Compound & Symmetry & Theory & Remark & Enthalpy of formation [eV/atom] \\
\hline
orthorhombic CdSnSeTe & Ima2 & r²SCAN & - & -0.3 \\
orthorhombic VGeSi & F222 & PBE & doubtful: it includes the strain energy of another functional's geometry & -0.3 \\
HfTiV2Si4 & Pmmm & PBE & doubtful: it includes the strain energy of another functional's geometry & -0.4 \\
rhombohedral ScAlO$_3$ (scandium aluminate) & R32 & LDA & doubtful: it includes the strain energy of another functional's geometry & -3.6 \\
Ba3Ge2 & P43212 & PBE+D3(BJ) & - & -0.6 \\
LiScBr4 & Cmmm & LDA & - & -2.0 \\
trigonal Ge$_2$SbAsTe$_5$ & P3m1 & rev-vdW-DF2 & - & -0.1 \\
FeRu & P4/mmm & MACE-MPA-0 (machine-learned potential) & - & 0.2 \\